Calculations on Ta2NbRh (Fm-3m) with r²SCAN yield a mean Bader basin volume (Ta) of 15.4 Å³, a mean Bader basin volume (Nb) of 16.4 Å³ and a mean Bader basin volume (Rh) of 19.3 Å³. With r2SCAN+rVV10 shifted to the HSE06 gap, we obtain for Ag2HgSnSeS3 (Cm) a refractive index at long wavelengths of 2.85, an electronic permittivity of 8.10, a refractive index at 589 nm of 2.91, a birefringence at long wavelengths of 0.057, a birefringence at 589 nm of 0.214 and an onset of direct absorption at 1 per μm of 0.85 eV. With r²SCAN, we obtain for CaPtAuIn2 (P4/nmm) a width of hyperbolic range of 0.00 eV and a mean interband ε2 from 800 to 2500 nm of 44. Calculations on Mg2Pd5As2 (P4/mmm) with r²SCAN yield a bulk modulus of 112 GPa. With r²SCAN, we obtain for La2IrPd3Al4 (P-4m2) a resistivity times mean free path along worst axis of 34.4 ×10⁻¹⁶ Ω m². Calculations on SrLa2SnN (P4/mmm) with r2SCAN+rVV10 yield a states at the Fermi level of 0.44 per eV per atom. With r²SCAN, we obtain for Ta3FeAl2C (Fd-3m) a mean Bader charge (Ta) of 0.94 e, a mean Bader charge (Fe) of -2.53 e, a mean Bader charge (Al) of 0.90 e and a mean Bader charge (C) of -2.09 e. With r2SCAN+SOC, we obtain for Tl3BiSc2S6 (C2/m) a valence spin splitting of 0.00 meV, a valence spin splitting coefficient α of 0.00 eV Å, a conduction spin splitting of 0.00 meV and a conduction spin splitting coefficient α of 0.00 eV Å. Calculations on KLi2Sb3S6 (C2/m) with r²SCAN yield a mean electron effective mass of 0.41 electron masses. With r²SCAN, we obtain for HfZr3Sn2 (P-4m2) a resistivity times mean free path along worst axis of 52.5 ×10⁻¹⁶ Ω m². Calculations on Ir-193 Moessbauer spectrometry of SrLaIr2Ge4 (Amm2) with r²SCAN yield a mean isomer shift against Ir metal of 0.53 mm/s. Calculations on Sr2CaAg2Al7 (R-3m) with r²SCAN yield a states at the Fermi level per eV per atom of its element (Sr 4d) of 0.50, a states at the Fermi level per eV per atom of its element (Ca 3d) of 0.39, a states at the Fermi level per eV per atom of its element (Ag 4d) of 0.052 and a states at the Fermi level per eV per atom of its element (Al 3p) of 0.38. With r²SCAN, we obtain for Ca2Ni3IrGa4 (P-4m2) a volume of 16.8 Å³ per atom. Calculations on Ti3V2Ga3 (P63/mcm) with r²SCAN yield a mean Bader basin volume (Ti) of 12.8 Å³, a mean Bader basin volume (V) of 12.1 Å³ and a mean Bader basin volume (Ga) of 20.4 Å³. Calculations on Sr4RhAg2 (C2/m) with r²SCAN yield a bulk modulus of 27 GPa. With r2SCAN+rVV10, we obtain for Tl2In3I5 (C2/m) an electrons per atom (filled shells, I 5p) of 5.2 and a band centre from the valence band top (filled shells, I 5p) of -2.60 eV.